Calculations on trigonal NbSeS (space group P3̄m1) with r2SCAN+rVV10, from the optical spectrum yield a plasma energy of the free electrons of 1.63 eV.

With r2SCAN, from the optical spectrum, we obtain for orthorhombic nickel palladium telluride (NiPdTe) (space group Pnma) a plasma energy of the free electrons of 3.65 eV.

With r2SCAN, from the optical spectrum, we obtain for hexagonal scandium ruthenium phosphide (ScRu₆P₄) (space group P6̄m2) (wavelength: 633, thickness: 10) a plasma energy of the free electrons of 3.05 eV.

Calculations on Fe5Co6Ge (space group Immm) with r2SCAN, from the optical spectrum yield a plasma energy of the free electrons of 5.19 eV.

With r2SCAN, from the optical spectrum, we obtain for Sc2FeSi2 (space group C2/m) a plasma energy of the free electrons of 1.22 eV.

With r2SCAN, from the optical spectrum, we obtain for orthorhombic intermetallic Na₂HgPb (space group Cmcm) a plasma energy of the free electrons of 2.58 eV.

Calculations on Sc4Zn3Ga (space group Im-3m) with r2SCAN, from the optical spectrum yield a plasma energy of the free electrons of 4.20 eV.

With r2SCAN, from the optical spectrum, we obtain for orthorhombic niobium vanadium silicide (Nb₄V₂Si₅) (space group Ibam) a plasma energy of the free electrons of 2.65 eV.

With r2SCAN, from the optical spectrum, we obtain for orthorhombic strontium zinc germanide (Sr₂Zn₃Ge) (space group Pmm2) (wavelength: 633, thickness: 10) a plasma energy of the free electrons of 4.07 eV.

With r2SCAN, from the optical spectrum, we obtain for monoclinic palladium boride (Pd₃B) (space group C2/m) a plasma energy of the free electrons of 6.07 eV.

With r2SCAN, from the optical spectrum, we obtain for tetragonal intermetallic LaPd₂Al₂ (space group P4/nmm) a plasma energy of the free electrons of 4.34 eV.

With PBEsol, from the optical spectrum, we obtain for Sc2ZnN (space group P63/mmc) (wavelength: 633, thickness: 10) a plasma energy of the free electrons of 3.40 eV.

With r2SCAN, from the optical spectrum, we obtain for tetragonal intermetallic FeCo₂ (space group I4/mmm) a plasma energy of the free electrons of 7.28 eV.

Calculations on orthorhombic yttrium molybdenum carbide (YMoC₂) (space group Pnma) with r2SCAN, from the optical spectrum yield a plasma energy of the free electrons of 3.22 eV.

With r2SCAN, from the optical spectrum, we obtain for triclinic zirconium sulfide (Zr₅S₇) (space group P1̄) a plasma energy of the free electrons of 2.54 eV.

Calculations on monoclinic Bi₃SbTe₂ (space group C2/c) with r2SCAN+rVV10, from the optical spectrum yield a plasma energy of the free electrons of 7.14 eV.

Calculations on Y4As3S (space group I4/mmm) with r2SCAN, from the optical spectrum yield a plasma energy of the free electrons of 3.82 eV.

With r2SCAN, from the optical spectrum, we obtain for cubic lanthanum zinc oxide (La₄Zn₂O) (space group Fd3̄m) a plasma energy of the free electrons of 1.11 eV.

With r2SCAN+rVV10, from the optical spectrum, we obtain for tetragonal lanthanum antimonide (La₂Sb) (space group I4/mmm) (wavelength: 520, thickness: 10) a plasma energy of the free electrons of 3.06 eV.

With r2SCAN, from the optical spectrum, we obtain for MoN (space group P63/mmc) a plasma energy of the free electrons of 6.83 eV.

With r2SCAN, from the optical spectrum, we obtain for tetragonal intermetallic Sm₉Ga₄ (space group I4/m) a plasma energy of the free electrons of 1.87 eV.

With r2SCAN+rVV10, from the optical spectrum, we obtain for In3Se2 (space group R-3m) a plasma energy of the free electrons of 3.79 eV.

With PBEsol, from the optical spectrum, we obtain for TaCo3Ga2 (space group P-3m1) (wavelength: 555, thickness: 200) a plasma energy of the free electrons of 2.06 eV.

Calculations on Y4Co3Ga16 (space group P4/mmm) with r2SCAN, from the optical spectrum yield a plasma energy of the free electrons of 2.72 eV.